Relaxed structures from a DFT study of these cases:
- interstitial N in Pd2Al3 (P-3m1)
- interstitial N next to a vacancy of Al in Pd2Al3 (P-3m1)
- off-center N on Pd's site in Pd2Al3 (P-3m1)
- N at a vacancy of Pd near Pd on Al's site in Pd2Al3 (P-3m1)

They can include metastable forms and reference structures, such as a clean host or a free molecule. Learned potentials proposed many of the starting structures, and made any amorphous part.

A periodic cell (Al107NPd72), relaxed in r2SCAN:
180
Lattice="0 0 -15.4877 12.6541 7.3058 -5.1626 0 -14.6116 -5.1626" pbc="T T T"
Al 10.637 -6.035 -23.953
Al 12.635 -2.608 -23.924
Al 10.413 -8.389 -22.512
Pd 12.501 -4.959 -22.479
N 9.695 -6.579 -22.424
Pd 4.219 -9.74 -21.47
Pd 8.495 -2.518 -21.476
Pd 10.542 1.215 -21.463
Pd 8.441 -9.721 -21.448
Pd 6.347 -6.094 -21.448
Pd 12.643 -2.369 -21.414
Al 8.685 -7.162 -20.866
Al 12.569 -7.167 -20.726
Al 10.623 -3.796 -20.726
Al 6.335 -3.663 -20.654
Al 8.449 -0.046 -20.667
Al 6.325 -10.949 -20.639
Al 4.225 -7.313 -20.639
Al 12.65 0.003 -20.635
Pd 4.203 -12.167 -19.833
Pd 6.358 -8.505 -19.849
Pd 8.43 -4.846 -19.82
Pd 10.54 -1.234 -19.825
Pd 12.646 2.441 -19.835
Al 10.547 -6.087 -18.878
Al 1.95 -13.324 -18.762
Al 4.234 -9.732 -18.823
Al 8.449 -9.72 -18.827
Al 2.114 -6.102 -18.819
Al 6.352 -6.087 -18.827
Al 4.223 -2.445 -18.82
Al 8.449 -2.431 -18.821
Al 6.335 1.208 -18.821
Al 10.542 1.204 -18.82
Al 8.438 4.849 -18.826
Al 12.631 4.907 -18.817
Al 2.079 -8.531 -17.317
Al 6.331 -8.521 -17.326
Al 10.55 -8.501 -17.314
Al 4.217 -4.872 -17.315
Al 8.458 -4.878 -17.314
Al 12.643 -4.877 -17.296
Al 6.327 -1.217 -17.315
Al 10.547 -1.218 -17.312
Al 8.433 2.45 -17.312
Al 12.646 2.484 -17.314
Pd 4.212 -9.745 -16.301
Pd 2.107 -6.086 -16.295
Pd 6.326 -6.086 -16.301
Pd 10.543 -6.089 -16.3
Pd 0.008 -2.451 -16.311
Pd 4.217 -2.431 -16.294
Pd 8.436 -2.433 -16.295
Pd 2.125 1.205 -16.304
Pd 6.322 1.22 -16.297
Pd 10.543 1.228 -16.297
Pd 12.612 4.963 -16.313
Al 2.069 -10.982 -15.589
Al 6.322 -10.959 -15.497
Al 4.215 -7.31 -15.497
Al 8.436 -7.306 -15.491
Al 6.324 -3.651 -15.482
Al 10.545 -3.651 -15.486
Al 2.107 -3.647 -15.475
Al 4.209 0.01 -15.458
Al 8.435 0.007 -15.489
Al 12.651 0.015 -15.496
Al 10.54 3.665 -15.492
Pd 4.223 -12.166 -14.665
Pd 2.12 -8.524 -14.665
Pd 6.325 -8.525 -14.68
Pd 4.216 -4.873 -14.677
Pd 8.429 -4.868 -14.678
Pd 2.096 -1.205 -14.671
Pd 6.326 -1.214 -14.677
Pd 10.543 -1.207 -14.673
Pd 8.43 2.439 -14.674
Pd 12.646 2.456 -14.68
Pd 10.563 6.071 -14.658
Pd 0.032 -12.158 -14.59
Al 4.21 -9.746 -13.66
Al 2.096 -6.088 -13.656
Al 6.322 -6.092 -13.663
Al 10.533 -6.095 -13.666
Al 4.207 -2.43 -13.657
Al 8.436 -2.431 -13.661
Al 6.318 1.228 -13.657
Al 10.54 1.227 -13.658
Al 2.11 -13.388 -13.636
Al 0.006 -9.743 -13.636
Al 6.32 -8.527 -12.156
Al 4.207 -4.866 -12.155
Al 8.423 -4.872 -12.166
Al 12.645 -4.876 -12.184
Al 2.111 -1.201 -12.151
Al 6.319 -1.212 -12.155
Al 10.547 -1.208 -12.152
Al 4.197 2.413 -12.154
Al 8.434 2.435 -12.153
Al 2.11 -8.516 -12.147
Pd 0.001 -9.731 -11.115
Pd 4.218 -9.741 -11.132
Pd 2.101 -6.07 -11.136
Pd 6.316 -6.091 -11.139
Pd 10.506 -6.111 -11.147
Pd 4.214 -2.436 -11.138
Pd 8.426 -2.421 -11.149
Pd 12.651 -2.416 -11.141
Pd 2.16 1.175 -11.089
Pd 6.328 1.214 -11.132
Pd 10.549 1.215 -11.131
Pd 8.437 4.869 -11.139
Al 10.528 -3.65 -10.365
Al 2.112 -10.957 -10.317
Al 4.212 -7.301 -10.321
Al 8.43 -7.309 -10.328
Al 6.319 -3.653 -10.333
Al 2.076 -3.619 -10.341
Al 4.219 -0.005 -10.31
Al 8.44 -0.004 -10.313
Al 10.545 3.649 -10.32
Pd 12.635 -4.882 -9.673
Pd 0 -12.176 -9.513
Pd 2.107 -8.513 -9.512
Pd 6.331 -8.521 -9.51
Pd 4.203 -4.862 -9.516
Pd 8.427 -4.846 -9.547
Pd 2.093 -1.214 -9.5
Pd 6.328 -1.227 -9.51
Pd 10.55 -1.235 -9.508
Pd 8.433 2.435 -9.515
Pd 10.544 6.081 -9.515
Al -0.001 -9.731 -8.491
Al 4.221 -9.74 -8.496
Al 2.105 -6.077 -8.496
Al 6.309 -6.075 -8.501
Al 8.456 -2.474 -8.492
Al 0.01 -2.426 -8.495
Al 4.204 -2.431 -8.495
Al 6.321 1.207 -8.494
Al 10.545 1.205 -8.495
Al 8.43 4.868 -8.5
Al 2.106 -8.517 -6.988
Al 6.339 -8.517 -6.987
Al 8.487 -5.052 -7.024
Al 0 -4.871 -6.99
Al 4.229 -4.88 -6.987
Al 2.11 -1.216 -6.987
Al 6.365 -1.249 -6.989
Al 10.561 -1.224 -6.989
Al 4.225 2.432 -6.984
Al 8.435 2.424 -6.993
Al 10.537 6.077 -7.003
Pd 2.108 -6.093 -5.971
Pd 0.002 -2.436 -5.97
Pd 4.226 -2.443 -5.972
Pd 2.118 1.213 -5.952
Pd 6.339 1.201 -5.973
Pd 8.428 4.862 -5.976
Al 2.107 -10.96 -5.181
Al 2.114 -3.658 -5.164
Al 0.002 -0.001 -5.161
Al 4.229 -0.01 -5.171
Al 6.328 3.645 -5.158
Al 10.541 3.646 -5.17
Al 12.649 7.29 -5.203
Al 0.004 -7.319 -5.133
Pd 0.003 -4.874 -4.352
Pd 6.341 -1.235 -4.355
Pd 8.436 2.419 -4.353
Pd 10.561 6.068 -4.384
Pd 2.11 -8.541 -4.345
Pd 4.218 -4.878 -4.349
Pd 2.117 -1.225 -4.348
Pd 4.226 2.429 -4.35
Al 0.003 -2.437 -3.336
Al 2.117 1.212 -3.329
Al 0.001 -4.88 -1.83
Al 2.118 -1.221 -1.826
Al 4.222 2.43 -1.826

A periodic cell (Al107NPd72), relaxed in r2SCAN:
180
Lattice="0 0 -15.4877 12.6541 7.3058 -5.1626 0 -14.6116 -5.1626" pbc="T T T"
Al 8.437 -9.738 -23.985
Al 10.689 -5.999 -23.942
Pd 4.222 -9.733 -21.472
Pd 10.373 -6.19 -21.466
Pd 6.33 -6.089 -21.455
Pd 8.469 -2.443 -21.471
Pd 10.539 1.244 -21.468
Al 10.682 -3.74 -21.013
Al 4.213 -7.306 -20.636
Al 8.401 -7.33 -20.574
Al 6.372 -3.664 -20.629
Al 8.444 -0.007 -20.648
Al 10.544 3.672 -20.634
Pd 4.211 -12.177 -19.845
Pd 6.312 -8.53 -19.834
Pd 8.532 -4.844 -19.817
Pd 10.531 -1.245 -19.835
Al 1.965 -13.305 -18.78
Al 0 -9.897 -18.764
Al 4.193 -9.751 -18.822
Al 2.113 -6.075 -18.832
Al 6.364 -6.064 -18.823
Al 10.726 -6.115 -18.809
Al 4.23 -2.44 -18.822
Al 8.446 -2.445 -18.827
Al 6.339 1.213 -18.824
Al 10.55 1.202 -18.827
Pd 0 -12.181 -17.291
Al 2.096 -8.478 -17.333
Al 6.31 -8.533 -17.318
Al 10.532 -8.526 -17.316
Al 4.231 -4.872 -17.32
Al 8.472 -4.881 -17.323
Al 6.333 -1.219 -17.319
Al 10.512 -1.208 -17.317
Al 8.444 2.438 -17.318
Al 10.545 6.087 -17.322
Pd 4.185 -9.749 -16.309
Pd 8.422 -9.748 -16.299
Pd 2.115 -6.062 -16.306
Pd 6.329 -6.094 -16.303
Pd 10.518 -6.093 -16.269
Pd 0 -2.435 -16.306
Pd 4.22 -2.433 -16.296
Pd 8.434 -2.437 -16.298
Pd 2.135 1.207 -16.315
Pd 6.331 1.22 -16.299
Pd 10.551 1.233 -16.301
Pd 8.432 4.861 -16.297
Pd 0 -9.586 -16.244
Al 1.972 -11.046 -15.85
Al 6.282 -10.97 -15.467
Al 4.21 -7.313 -15.486
Al 8.422 -7.316 -15.481
Al 0 -7.241 -15.492
Al 6.323 -3.655 -15.49
Al 10.535 -3.659 -15.479
Al 2.11 -3.633 -15.472
Al 4.217 0.005 -15.476
Al 8.442 0.005 -15.489
Al 6.323 3.65 -15.477
Al 10.557 3.675 -15.483
Al 0 -14.09 -15.409
Pd 4.122 -12.15 -14.655
Pd 2.123 -8.551 -14.672
Pd 6.316 -8.531 -14.681
Pd 4.215 -4.873 -14.68
Pd 8.42 -4.87 -14.675
Pd 0 -4.844 -14.67
Pd 2.107 -1.199 -14.676
Pd 6.33 -1.213 -14.676
Pd 10.558 -1.223 -14.698
Pd 8.442 2.436 -14.673
Pd 10.577 6.107 -14.679
N 0 -13.038 -13.769
Al 4.208 -9.75 -13.664
Al 8.424 -9.746 -13.659
Al 0 -9.552 -13.675
Al 2.104 -6.103 -13.664
Al 6.315 -6.092 -13.661
Al 10.527 -6.096 -13.656
Al 0 -2.401 -13.652
Al 4.217 -2.432 -13.66
Al 8.435 -2.436 -13.662
Al 6.335 1.216 -13.663
Al 10.55 1.22 -13.664
Al 8.455 4.873 -13.661
Al 1.928 -13.421 -13.646
Al 4.182 -12.186 -12.16
Al 2.142 -8.514 -12.154
Al 6.321 -8.525 -12.156
Al 10.537 -8.524 -12.154
Al 4.21 -4.868 -12.156
Al 8.427 -4.872 -12.156
Al 2.11 -1.219 -12.159
Al 6.324 -1.22 -12.153
Al 10.55 -1.212 -12.167
Al 4.261 2.426 -12.17
Al 8.429 2.437 -12.153
Al 0 -12.245 -12.092
Al 0 -4.819 -12.147
Pd 0 -9.802 -11.215
Pd 10.519 -6.099 -11.152
Pd 4.22 -9.743 -11.135
Pd 8.434 -9.739 -11.133
Pd 2.103 -6.073 -11.139
Pd 6.323 -6.086 -11.137
Pd 0 -2.383 -11.13
Pd 4.222 -2.444 -11.135
Pd 8.432 -2.428 -11.147
Pd 2.281 1.116 -11.141
Pd 6.324 1.217 -11.13
Pd 10.539 1.217 -11.14
Al 0 -7.318 -10.361
Al 2.119 -10.965 -10.316
Al 4.212 -7.3 -10.326
Al 8.437 -7.301 -10.313
Al 6.331 -3.656 -10.315
Al 2.097 -3.631 -10.32
Al 10.539 -3.645 -10.348
Al 8.441 0 -10.311
Al 10.539 3.651 -10.335
Al 4.254 -0.024 -10.249
Pd 0 -12.189 -9.516
Pd 2.096 -8.529 -9.535
Pd 6.324 -8.518 -9.514
Pd 10.547 -8.505 -9.514
Pd 0 -4.874 -9.512
Pd 4.212 -4.87 -9.51
Pd 8.444 -4.871 -9.52
Pd 2.077 -1.199 -9.517
Pd 6.343 -1.224 -9.509
Pd 10.555 -1.222 -9.521
Pd 8.422 2.44 -9.515
Pd 10.537 6.076 -9.512
Al 0 -9.741 -8.524
Al 4.219 -9.742 -8.5
Al 2.104 -6.086 -8.502
Al 6.319 -6.09 -8.5
Al 0 -2.406 -8.504
Al 4.199 -2.433 -8.499
Al 8.461 -2.445 -8.497
Al 6.29 1.242 -8.498
Al 10.541 1.231 -8.507
Al 0 -12.174 -7.031
Al 2.104 -8.518 -7.004
Al 6.33 -8.526 -6.991
Al 0 -4.863 -6.995
Al 4.225 -4.869 -6.99
Al 8.393 -4.88 -7.008
Al 2.122 -1.22 -6.991
Al 6.344 -1.228 -6.993
Al 10.558 -1.172 -7.008
Al 8.423 2.434 -6.995
Pd 0 -9.709 -6.002
Pd 2.115 -6.089 -5.977
Pd 0 -2.432 -5.977
Pd 4.233 -2.442 -5.974
Pd 6.326 1.211 -5.978
Pd 2.136 1.213 -5.944
Al 2.115 -10.951 -5.186
Al 2.115 -3.655 -5.172
Al 4.232 -0.01 -5.155
Al 6.331 3.651 -5.165
Al 0 -7.306 -5.149
Al 0 -0.017 -5.134
Pd 0 -12.167 -4.54
Pd 2.099 -8.528 -4.359
Pd 0 -4.868 -4.357
Pd 4.232 -4.866 -4.352
Pd 6.338 -1.225 -4.356
Pd 8.439 2.432 -4.355
Pd 2.117 -1.23 -4.35
Pd 4.234 2.436 -4.35
Al 0 -2.435 -3.336
Al 2.127 1.21 -3.331
Al 0 -4.858 -1.833
Al 2.117 -1.218 -1.828
Al 4.227 2.433 -1.831
Al 0 0 -0.031
